## RbBiSe2 in R-3m
vdW-DF2 results
conduction-band effective mass: 0.17 mₑ

## zinc-blende SiGe in F-43m
DFT (LDA) results
polycrystalline shear modulus in the Voigt-Reuss-Hill approximation: 58.00 GPa
Young's modulus E in the Hill approximation: 141.6 GPa
elastic tensor component C11: 141.8 GPa
elastic tensor component C12: 55.61 GPa
elastic tensor component C44: 70.76 GPa

## NbRu3 in I4/mmm
DFT-HSE06 results
density of states N(E) averaged over approximately E_F ± 0.2 eV: 0.773 states/eV per atom
mean Fermi velocity ⟨v_F⟩: 6.108 10⁵ m/s

## Hf4NbMoC6 in C2/m
DFT-HSE06 results
density of states N(E) averaged over approximately E_F ± 0.4 eV: 0.202 states/eV per atom

## Mg3Pt2In in P4/mmm
DFT-HSE06 results
ΔE_f: -0.72 eV per atom

## Mg2ZrGeN4 in Pmn21
DFT-r2SCAN results
static dielectric constant: 10.4

## Pt2InZn in Pmmm
DFT-r2SCAN results
remark: doubtful
mean Fermi velocity ⟨v_F⟩: 8.787 10⁵ m/s

## PdSe (palladium monoselenide) in P42/mmc
DFT-HSE06 results
density of states N(E) averaged over approximately E_F ± 0.2 eV: 0.050 states/eV per atom

## SnGe5C2 in Cmm2, under an applied pressure of 6 GPa
DFT-HSE06 results
computed band gap: 0.00 eV

## TaNb2Mo5 in I4/mmm, (001) plane strained biaxially by -0.5%
DFT-r2SCAN results
relative change in the (001) interplanar spacing: 0.367 %

## Y2AlInCl8 in P-1
v2-sregTM results
hole effective mass m_h* harmonically averaged over directions: 1.567 mₑ

## ZnSe (zinc monoselenide) in P3m1, (0001) plane strained biaxially by +2%
DFT-HSE06 results
computed band gap: 2.25 eV
measured: unstrained ZnSe (phase not stated): band gap = 2.7 eV (300 K, direct; zincblende and wurtzite not distinguished)

## EuZn in P4/mmm
DFT-PBEsol results
magnetization M: 0.00 Bohr magnetons per atom

## LaPd2Al in P63/mmc
SevenNet-l3i5 (machine-learned potential) results
polycrystalline shear modulus in the Voigt-Reuss-Hill approximation: 21.91 GPa
Young's modulus E in the Hill approximation: 60.82 GPa
elastic tensor component C11: 130.1 GPa
elastic tensor component C12: 87.84 GPa
elastic tensor component C13: 71.76 GPa
elastic tensor component C33: 105.1 GPa

## CaRu2Ga3 in P6/mmm
PET-MAD-S 1.6 (machine-learned potential) results
ΔE_f: -0.45 eV per atom

## Na3Ca3AsSb2 in P-62m
DFT-PBEsol results
hole effective mass m_h* harmonically averaged over directions: 0.257 mₑ
polycrystalline shear modulus in the Voigt-Reuss-Hill approximation: 25.77 GPa
Young's modulus E in the Hill approximation: 62.49 GPa
elastic tensor component C11: 66.86 GPa
elastic tensor component C12: 18.97 GPa